At the r²SCAN level, interstitial N in monoclinic HfO2 (P21/c) (net spin 1 μB at charge 0 and 0 μB at charge -1) shows a mass-weighted structural difference ΔQ = (Σ m_i ΔR_i²)^½ between charge states 0 and -1 of 3.92 amu^½ Å and a largest atomic displacement between the 0 and -1 charge states of 0.39 Å. According to DD-r2SCAN, a substitutional aluminum impurity at the silicon site in hafnon (hafnium silicate) (total spin moment of 2 μB in the +1 charge state and 1 μB in the 0 charge state) (remark: the same atoms are lower as another defect) has a mass-weighted structural difference ΔQ = (Σ m_i ΔR_i²)^½ between charge states +1 and 0 of 3.07 amu^½ Å and a largest atomic displacement between the +1 and 0 charge states of 0.19 Å. At the HISS level, P on Si's site next to a vacancy of O in alpha-quartz SiO2 (P3221) (net spin 1 μB at charge +2 and 0 μB at charge +1, in a metastable form at charge +1) shows a mass-weighted structural difference ΔQ = (Σ m_i ΔR_i²)^½ between charge states +2 and +1 of 2.37 amu^½ Å and a largest atomic displacement between the +2 and +1 charge states of 0.31 Å. According to HISS, Ir on Ga's site in InGaZnO4 (P2/m) (with its cations ordered, net spin 1 μB at charge +1 and 2 μB at charge 0) has a mass-weighted structural difference ΔQ = (Σ m_i ΔR_i²)^½ between charge states +1 and 0 of 2.29 amu^½ Å and a largest atomic displacement between the +1 and 0 charge states of 0.24 Å. According to HISS, a substitutional phosphorus impurity at the oxygen site in alpha-aluminum oxide (total spin moment of 0 μB in the +1 charge state and 1 μB in the 0 charge state) has a mass-weighted structural difference ΔQ = (Σ m_i ΔR_i²)^½ between charge states +1 and 0 of 3.86 amu^½ Å and a largest atomic displacement between the +1 and 0 charge states of 0.61 Å. At the r²SCAN level, a substitutional niobium impurity at the silicon site in 4H-silicon carbide (No. 186) (at the k site of Si, total magnetic moment 1 μ_B for q = 0 and 2 μ_B for q = -1) shows a mass-weighted structural difference ΔQ = (Σ m_i ΔR_i²)^½ between charge states 0 and -1 of 1.35 amu^½ Å and a largest atomic displacement between the 0 and -1 charge states of 0.12 Å. According to DD-r2SCAN, a substitutional rhodium impurity at the silicon site in beta-silicon nitride (total spin moment of 1 μB in the 0 charge state and 2 μB in the -1 charge state) has a mass-weighted structural difference ΔQ = (Σ m_i ΔR_i²)^½ between charge states 0 and -1 of 1.56 amu^½ Å and a largest atomic displacement between the 0 and -1 charge states of 0.16 Å. According to HSE06, H_i point defect near the interface of a-Al₂O₃ on a-InGaZn₄O₇ (d = 1.5 Å from interface 2 into a-Al₂O₃, bonding: 1 O (q = +1), 2 Al (q = -1)) (remark: one site in one model; one charge is only metastable; its depth differs with its charge; this method missed its lab check; includes rebonding) has a mass-weighted atomic displacement on charge capture or emission, ΔQ (+1/-1) of 6.8 amu^½ Å. According to DD-r2SCAN, the nitrogen self-interstitial in gallium nitride (total spin moment of 1 μB in the 0 charge state and 0 μB in the -1 charge state) has a mass-weighted structural difference ΔQ = (Σ m_i ΔR_i²)^½ between charge states 0 and -1 of 1.51 amu^½ Å and a largest atomic displacement between the 0 and -1 charge states of 0.11 Å. According to HSE06, a substitutional technetium impurity at the gallium site in monoclinic gallium(III) oxide (Ga site, CN = 6 (O), d_avg = 2.00 Å, M = 2 μB (q = +2), 3 μB (q = +1)) has a mass-weighted structural difference ΔQ = (Σ m_i ΔR_i²)^½ between charge states +2 and +1 of 1.78 amu^½ Å and a largest atomic displacement between the +2 and +1 charge states of 0.11 Å. According to HSE06, Te on Si's site in diamond cubic Si (Fd-3m) (net spin 0 μB at charge +2 and 1 μB at charge +1) has a mass-weighted structural difference ΔQ = (Σ m_i ΔR_i²)^½ between charge states +2 and +1 of 0.40 amu^½ Å and a largest atomic displacement between the +2 and +1 charge states of 0.03 Å. At the r²SCAN level, Ag on Ge's site in diamond-cubic Ge (Fd-3m) (net spin 1 μB at charge -2 and 0 μB at charge -3) (remark: one charge would lose its carrier to a band) shows a mass-weighted structural difference ΔQ = (Σ m_i ΔR_i²)^½ between charge states -2 and -3 of 1.96 amu^½ Å and a largest atomic displacement between the -2 and -3 charge states of 0.07 Å.